Calculated properties

Task: estimate the ωB97M-V/SMD//B3LYP-D4 result for the second transition state in the aqueous cleavage of the Ge-Si bond of Ge(SiH3)(OH)F-SiH3 (a cluster model of SiGe) by F⁻ (3 further explicit waters, etchant at 1 mol/L, associative path; at this point: Ge-O forms and Ge-Si breaks).
Answer: Wiberg index of the scissile Ge–Si bond to the leaving group 0.12, q_IAO(central Ge) 1.35 e, charge of the departing Si atom in the intrinsic atomic orbital basis -0.28 e and WBI of the forming Ge–O bond 0.11

Task: estimate the ωB97M-V/SMD//B3LYP-D4 result for the second transition state in the aqueous oxidation of the Ge-Si bond of Ge(GeH3)(SiH3)(OH)-SiH3 (a cluster model of SiGe) by peracetic acid (3 further explicit waters, etchant at 1 mol/L, multistep oxidation; at this point: Ge-O forms, Ge-Si breaks and O-O breaks).
Answer: Wiberg index of the scissile Ge–Si bond to the leaving group 0.72, q_IAO(central Ge) 0.23 e, charge of the departing Si atom in the intrinsic atomic orbital basis 0.71 e and WBI of the forming Ge–O bond 0.14

Task: estimate the ωB97M-V/SMD//B3LYP-D4 result for the third transition state in the aqueous oxidation of the Ge-Si bond of Ge(SiH3)(OH)F-SiH3 (a cluster model of SiGe) by HO2⁻ (3 further explicit waters, etchant at 1 mol/L, multistep oxidation; at this point: Ge-O forms, O-O breaks and H transfer).
Answer: Wiberg index of the scissile Ge–Si bond to the leaving group 0.30, q_IAO(central Ge) 0.64 e, charge of the departing Si atom in the intrinsic atomic orbital basis 0.87 e and WBI of the forming Ge–O bond 0.20